Computed values

When the nickel copper silicide NiCu<sub>2</sub>Si (I-4m2) is calculated with MACE-MPA-0 (machine-learned potential), the bulk modulus K is 171 GPa.
We ran mBEEF on the InSbTe<sub>4</sub>(010) surface (C2/m) (6.5 Å thick film) and found that its valence band maximum below the vacuum level is 5.19 eV.
We ran LAK on the iron indium nitride Fe<sub>7</sub>InN<sub>2</sub> (Fm-3m) and found that its volume per atom is 12.3 Å^3/atom.
We ran HSE12+SOC on the BiSO<sub>3</sub>F(010) surface (P2<sub>1</sub>/m) (3.5 Å thick film) and found that its E<sub>vac</sub> − E<sub>CBM</sub> is 4.15 eV.
When a substitutional Al impurity at the Ge site (Al<sub>Ge</sub>) (3-fold site) in ZrGe<sub>2</sub>N<sub>4</sub> (R3m) (1 in every 8 substituted) is calculated with PET-OMat-S (machine-learned potential), the substitutional energy is -1.37 eV.
We ran r²SCAN+D3(BJ) on AgTeO<sub>3</sub> (C2/m) and found that its volume per atom is 15.0 Å^3/atom.
When a substitutional Ir impurity at the Mg site (Ir<sub>Mg</sub>) in chalcopyrite magnesium silicon diphosphide (I-42d) (1 in every 10 substituted) is calculated with r²SCAN, the theoretical maximum gap around the Fermi energy is 0.515 eV and the theoretical energy gap between occupied and unoccupied states is 0.000 eV. In the lab, undoped MgSiP2 (chalcopyrite, I-42d) shows a band gap of 2.03 eV (298 K, pseudodirect, E perpendicular to c, photoconductivity).
When the magnesium zinc selenide MgZnSe<sub>2</sub> (Cm) is calculated with r²SCAN, the lattice parameter along the a axis is 21.45 Å, the lattice parameter b is 4.099 Å and the c is 6.685 Å.